First-principles data

When ZrCo2P2 (space group Fmmm) is calculated with DFT-r2SCAN, the computed band gap E_g is 0.00 eV. We ran r2SCAN+SOC on TlCuF3 (space group I4/mcm) and found that its mean density of states in a window of roughly ±0.4 eV centred on E_F is 0.271 states/eV per atom. We ran DFT-r2SCAN on a (100) slab of USbTe (space group P4/nmm) (thickness t = 10.6 Å) and found that its E_vac − E_F is 4.15 eV. We ran DFT-PBEsol on Sc3ZnGa2 (space group P4/mmm) and found that its mean density of states in a window of roughly ±0.4 eV centred on E_F is 0.575 states/eV per atom. When a P_N center in RbVN2 (space group Fd-3m) (1 out of 16) is calculated with DFT (LDA) (remark: doubtful: it includes the strain energy of another functional's geometry), the substitution energy E_sub is 2.14 eV. We ran DFT-r2SCAN on RbHgBiBr6 (space group P312) and found that its formation energy from the elements is -1.12 eV/atom. When DyCu2Si2 (space group I4/mmm) is calculated with PBEsol+SOC, the magnetic moment is 0.92 μB/atom. We ran DFT-r2SCAN on a (100) slab of CrSnO4 (space group I-4m2) (thickness t = 5.7 Å) and found that its average nearest-neighbour interatomic distance is 1.878 Å, its film thickness measured between the outermost atomic centers is 4.997 Å and its separation of the closest pair of atoms is 1.760 Å. We ran DFT-r2SCAN on InAsS4 (space group I-4) and found that its unit-cell parameter a is 5.823 Å and its c is 9.311 Å. When a neutral Pd vacancy (site 3 of 4) in ZrPd9Sb2 (space group P4/mmm) (24-atom cell) is calculated with rVV10, the mean density of states in a window of roughly ±0.4 eV centred on E_F is 0.499 states/eV per atom. When a F_O center (site 4 of 4) in BaRuO4 (space group P2_1/c) (1 out of 16) is calculated with DFT-PBEsol, the total spin magnetic moment of the cell is 7 μB and the maximum spin magnetic moment on a single atom is 0.855 μB. We ran SevenNet-l3i5 (machine-learned potential) on a H_O center (6-fold site) in BaNb4O6 (space group P4/mmm) (1 out of 24) and found that its substitution energy E_sub is 4.42 eV. We ran DFT-HSE06 on a neutral O_i center in CaGa2As2O7 (space group R32) (periodic cell with 36 atoms) and found that its computed width of the largest electronic gap close to E_F is 5.052 eV and its computed highest occupied to lowest unoccupied eigenvalue gap is 5.052 eV. When a Ni_Cr center in PdCr2Te4 (space group I4_1/amd) (1 out of 8) is calculated with vdW-DF2 (remark: doubtful: it includes the strain energy of another functional's geometry), the substitution energy E_sub is 0.20 eV. When a Fe_Ni center in Pt7Ni (space group Fm-3m) (1 out of 4) is calculated with DFT-HSE06 (remark: doubtful: the cells may be in different spin or electronic states, so their differences needn't come from the stated change), the substitution energy E_sub is -2.69 eV. When La6PtSe5 (space group C2/m) is calculated with DFT-HSE06, the mean density of states in a window of roughly ±0.4 eV centred on E_F is 0.473 states/eV per atom.